Simulation summary

orthorhombic ordered Hg0.75Mg0.25S (Amm2), [001]–[010] shear strain: +3.6% by HSE12 → calculated smallest direct gap 1.431 eV